Calculated properties

Within r2SCAN meta-GGA, orthorhombic CaRhSi2 [Pnma, orthorhombic] is found to have a calcium 3d density of states at the Fermi energy per eV per calcium atom of 0.30, a rhodium 4d density of states at the Fermi energy per eV per rhodium atom of 0.61 and a silicon 3p density of states at the Fermi energy per eV per silicon atom of 0.35.